{"formula": "CsVCl6", "sg": "F-43m, no. 216", "case": "point defect Sn_V, substitution level 1/4", "xc": "PBEsol", "substitution energy [eV]": 1.8}
{"formula": "ZrNi3Zn2", "sg": "P-3m1", "case": "(10-10) surface, 7.2 Å film", "xc": "AM05", "E_vac − E_F [eV]": 2.9}
{"formula": "Zn8SeTe7", "sg": "Cm, no. 8", "case": "neutral point defect V_Te (site 4 of 5), pure-element reservoirs, 32-atom supercell", "xc": "PBEsol", "formation energy E_f [eV]": 3.0}
{"formula": "BaMg2AuSi", "sg": "I4mm, no. 107", "case": "(100) surface plane, 9.1 Å thick", "xc": "r²SCAN+rVV10", "DOS near E_F (about ±0.2 eV) [states/eV per atom]": 0.462}
{"formula": "NbMoN", "sg": "P3m1, no. 156", "case": "(11-20) surface plane, 6.2 Å thick", "xc": "PBEsol", "surface formation energy [J m⁻²]": 2.5}
{"formula": "AuCu", "sg": "Pm-3m, no. 221", "case": "(110) surface plane, 8.6 Å thick", "xc": "r2SCAN", "surface formation energy [J m⁻²]": 1.1}
{"formula": "KCO2H", "sg": "Cmcm, no. 63", "case": "(010) surface plane, 10.2 Å thick", "xc": "r²SCAN+D3(BJ)", "electron affinity (EA) [eV]": 2.2}
{"formula": "NaTi5Se8", "sg": "C2/m", "xc": "r²SCAN+SOC", "DOS near E_F (about ±0.4 eV) [states/eV per atom]": 0.669}